Simulation summary

Q: What does PBEsol give for Mn4Co8SnPb3 intermetallic (Pm-3m, no. 221) (uniaxially strained by +0.8% along [001])?
A: The D(E) averaged from about 0.4 eV below to about 0.4 eV above EF is 0.513 states/eV per atom, the spin polarization P close to the Fermi level is 32.36 %, the highest spin magnetic moment among all atomic sites is 3.309 μ_B, the E_strain is 0.334 meV atom⁻¹ and the tension-positive uniaxial stress is 1.022 GPa.

Q: What does PET-MAD-S 1.6 (machine-learned potential) give for ordered ZnS0.25Se0.75 (Pmn21, no. 31)?
A: The volume per atom is 22.0 Å^3/atom.

Q: What does r2SCAN give for Cu2Ga2SeTe3 (Fmm2, no. 42)?
A: The volume per atom is 25.9 Å^3/atom.

Q: What does rigid-ion Morse (force field) give for LiNbO3-type ZnTiO3 (R3c, no. 161)?
A: The volume per atom is 10.1 Å^3/atom.